{"formula": "Ba2SbH", "sg": "P4/nmm", "xc": "r²SCAN+rVV10", "volume [Å³/atom]": 31.7}
{"formula": "AcZn2Ge2", "sg": "I4/mmm", "xc": "r²SCAN+rVV10", "shear modulus [GPa]": 27, "Young's modulus [GPa]": 71}
{"formula": "MnCr2S4", "sg": "C2/m", "xc": "DFT (r2SCAN)", "density [g/cm³]": 3.83, "cohesive energy [eV/atom]": 4.21}
{"formula": "monoclinic IrTeBr", "sg": "C2/m, No. 12", "xc": "optB86b-vdW", "formation energy [eV/atom]": -0.19}
{"formula": "monoclinic ordered CoI1.5Cl0.5", "sg": "P2_1, No. 4", "xc": "r²SCAN+rVV10", "density [g/cm³]": 4.49, "energy above competing phases [meV/atom]": 34, "cohesive energy [eV/atom]": 3.04}
{"formula": "cubic Rb2LiLuCl6", "sg": "Fm-3m, No. 225", "xc": "DFT-PBE", "volume [Å³/atom]": 28.0}
{"formula": "tetragonal Na5FeS4", "sg": "I-42m, No. 121", "xc": "DFT (r2SCAN)", "calculated least direct gap [eV]": 1.64}
{"formula": "K5TlP2S", "sg": "Imm2", "case": "gap: HSE06", "xc": "the Bethe-Salpeter equation (on r²SCAN's bands)", "binding energy of the lowest singlet exciton by the Bethe-Salpeter equation [eV]": 1.018, "height of the lowest singlet exciton above the lowest triplet [meV]": 176.7}
{"formula": "NaIrO3", "sg": "Cmcm", "xc": "DFT (r2SCAN)", "formation energy [eV/atom]": -1.19}
{"formula": "V4B5C", "sg": "Cmcm", "xc": "DFT (r2SCAN)", "density [g/cm³]": 5.42, "energy above competing phases [meV/atom]": 26, "cohesive energy [eV/atom]": 6.50, "states at Fermi level [per eV per atom]": 0.39}
{"formula": "rhombohedral YCmBr6", "sg": "R3, No. 146", "xc": "r²SCAN+rVV10", "volume [Å³/atom]": 35.2}
{"formula": "Rb3TlSi2F12", "sg": "P-4m2", "xc": "DFT-PBE", "formation energy [eV/atom]": -3.02}
{"formula": "cubic Yb3BiN", "sg": "Pm-3m, No. 221", "xc": "DFT (r2SCAN)", "shear modulus [GPa]": 50, "Young's modulus [GPa]": 121}
{"formula": "RbCuF4", "sg": "P4/mbm", "xc": "DFT (r2SCAN)", "density [g/cm³]": 4.33, "cohesive energy [eV/atom]": 3.56}
{"formula": "MgAc2ZrO6", "sg": "R-3", "xc": "DFT (r2SCAN)", "density [g/cm³]": 8.03, "cohesive energy [eV/atom]": 6.74}
{"formula": "monoclinic FeSi2O5(OH)", "sg": "C2, No. 5", "xc": "r²SCAN+U", "volume [Å³/atom]": 11.5}
{"formula": "orthorhombic CsCu2VS4", "sg": "Ama2, No. 40", "xc": "DFT-PBE", "volume [Å³/atom]": 25.2}
{"formula": "hexagonal CaP", "sg": "P-62m, No. 189", "xc": "HSEsol", "calculated band gap [eV]": 0.97}
{"formula": "Cs3Ag3F13", "sg": "P-1", "xc": "r²SCAN+rVV10", "remark": "the magnetic order is undecided", "largest atomic moment [μB]": 0.35, "magnetisation [T]": 0.00, "lead of parallel spins over the best other order [meV per magnetic atom]": -1}
{"formula": "orthorhombic SrSnS3", "sg": "Pnma, No. 62", "xc": "HSE06 under pressure (with r²SCAN's cells and pressures)", "least direct HSE06 gap's slope with the logarithm of the volume [eV]": 1.36}
{"formula": "orthorhombic CsFeF3", "sg": "Cmmm, No. 65", "xc": "r²SCAN+U", "formation energy [eV/atom]": -2.74}
{"formula": "WAs2", "sg": "C2/m", "case": "no spin", "xc": "r²SCAN+D4", "density [g/cm³]": 10.97, "states at Fermi level [per eV per atom]": 0.336}
{"formula": "rhombohedral PbMgO3", "sg": "R-3, No. 148", "xc": "r²SCANh", "volume [Å³/atom]": 12.0}
{"formula": "orthorhombic MnVF4", "sg": "Cmmm, No. 65", "xc": "r²SCAN+rVV10", "largest atomic moment [μB]": 4.21, "magnetisation [T]": 0.31, "lead of parallel spins over the best other order [meV per magnetic atom]": -19}